Simulation summary

compound & space group & functional & result \\
\hline
FeLaSi$_{2}$ & Pnma & r²SCAN & density of states at the Fermi level 0.48 per eV per atom \\
C$_{10}$H$_{26}$Co$_{3}$N$_{4}$O$_{20}$P$_{4}$ & P$\bar{1}$ & r²SCAN+U+rVV10 & N 2p orbital occupancy per atom 3.5; DOS-weighted average of E − E$_{VBM}$ over occupied N 2p states -5.26 eV; H 1s orbital occupancy per atom 0.5; DOS-weighted average of E − E$_{VBM}$ over occupied H 1s states -7.28 eV; Co 3d orbital occupancy per atom 7.2; DOS-weighted average of E − E$_{VBM}$ over occupied Co 3d states -2.20 eV \\
Pa$_{9}$AcO$_{20}$ & P$\bar{1}$ & r²SCAN & density of states at the Fermi level 0.18 per eV per atom \\
SnCuRhNi & F$\bar{4}$3m & r²SCAN & absorption cross section per particle volume (C$_{abs}$/V) for a small sphere immersed in water, 400 to 700 nm 23 μm²/μm³; absorption cross section per particle volume (C$_{abs}$/V) for a small sphere immersed in water, 700 to 1350 nm 7.1 μm²/μm³ \\
GaRbGeS$_{4}$ & P2$_{1}$ & r²SCAN+rVV10 & Rb 4p orbital occupancy per atom 6.0; DOS-weighted average of E − E$_{VBM}$ over occupied Rb 4p states -9.75 eV; Ga 4s orbital occupancy per atom 0.9; DOS-weighted average of E − E$_{VBM}$ over occupied Ga 4s states -7.15 eV; Ga 4p orbital occupancy per atom 1.7; Ge 4s orbital occupancy per atom 1.2 \\
Mg$_{3}$CaSr$_{2}$ & P4/mmm & r²SCAN & plasma frequency ω$_{p}$ 4.81 eV; r.m.s. Fermi speed 5.99 ×10⁵ m/s; electrical resistivity times electron MFP 13.9 ×10⁻¹⁶ Ω m²; lowest Drude plasma frequency 4.71 eV; maximum Drude plasma frequency 4.85 eV; ρλ product along the best axis 13.7 ×10⁻¹⁶ Ω m² \\
cesium hydrosulfide & I4/m & r²SCAN+rVV10 & electron DOS effective mass 0.70 m_e; N$_{c}$ at room temperature 1.5e+19 per cm³; energy separation between the two lowest conduction bands 0.17 eV; effective mass (holes) 1.5 m_e; valence-band density-of-states effective mass 1.8 m_e; hole effective density of states (Nv) at room temperature 5.9e+19 per cm³ \\
GaZn$_{2}$Ni$_{2}$ & C2/m & r²SCAN & average Bader volume per Ni atom 12.4 Å3; average Bader volume per Zn atom 11.8 Å3; average Bader volume per Ga atom 12.5 Å3 \\